{"formula": "Au6In2BiSb3", "sg": "Pm, #6", "xc": "optB88-vdW", "remark": "doubtful: it includes the strain energy of another functional's geometry", "energy relative to the composition-weighted average of Au3InBi2 and Au3InSb2 in their Cmcm forms [meV/atom]": -0.633}
{"formula": "Au6In2Bi3Sb", "sg": "Pm", "xc": "optB88-vdW", "remark": "doubtful: it includes the strain energy of another functional's geometry", "energy relative to the composition-weighted average of Au3InBi2 and Au3InSb2 in their Cmcm forms [meV/atom]": -0.160}